Calculated properties

Q: What does HSE06@PBE give for Mg2CdZnO4 [C2/m]?
A: The calculated bandgap is 3.48 eV.

Q: What does PBE+U give for Ba3MgV2O9 [P-3m1, no. 164]?
A: The mean atomic volume is 13.0 Å³/atom.

Q: What does r²SCAN+D3(BJ) give for HgBr [I4/mmm, no. 139] (+0.8% uniaxial deformation along [100]) (remark: doubtful)?
A: The direction-averaged hole mass mh (harmonic mean) is 0.718 m_e.

Q: What does mBJ give for BaPbHf2O6 [P4/mmm, no. 123] (remark: doubtful)?
A: The direction-averaged hole mass mh (harmonic mean) is 1.721 m_e.

Q: What does PBEsol give for InAlN2 [P3m1, no. 156]?
A: The mass density is 5.463 g/cc, the average nearest-neighbor distance is 1.953 Å, the lattice parameter a is 3.307 Å, the c lattice constant is 5.449 Å and the average of the 4 shortest interatomic distances from the Al site is 1.956 Å.

Task: estimate the r2SCAN result for ScInSiGeO7 [C2, no. 5] (ordered C2 structure with 100% unlike-atom pairs) (remark: doubtful).
Answer: direction-averaged hole mass mh (harmonic mean) 2.224 m_e

Q: What does MACE-MPA-0+D3(BJ) (machine-learned potential) give for Ba3HfTi2O9 [Amm2, no. 38]?
A: The modulus of rigidity (Hill average) is 84.94 GPa, the Young's modulus (Voigt–Reuss–Hill average) is 209.4 GPa, the νH is 0.232, the speed of sound (longitudinal, polycrystalline) is 6.032 km s⁻¹, the vt (polycrystal) is 3.562 km s⁻¹ and the Debye temperature from elastic wave velocities is 490.7 K.

Q: What does PET-OMat-S (machine-learned potential) give for PdPt2Ni9 [P4/mmm]?
A: The bulk elastic modulus is 200 GPa.